At the PBEsol level, a neutral Ge vacancy (site 5 of 10) in SnGe5 (space group P1, #1) (supercell of 36 atoms) shows a DOS within ~0.4 eV of EF of 0.228 states/eV per atom.
At the r²SCAN level, the (11-20) surface of Sc4InGaN2 (space group P-6m2) (4.8 Å film) shows a workfunction of 3.2 eV.
According to HSE06, Rh3Ge2 (space group P-3m1, #164) (remark: doubtful) has a DOS within ~0.4 eV of EF of 0.249 states/eV per atom.
According to rVV10, an I-on-Se substitution (site 4 of 4) in SnPtSe4 (space group P-3m1, #164) (1 of 24 replaced) has a unit-cell parameter a of 3.891 Å, a lattice constant c of 22.68 Å, an average bond length at the dopant site (3 nearest neighbors) of 3.137 Å and a ΔV/V (per-atom volumes) of 2.383 %.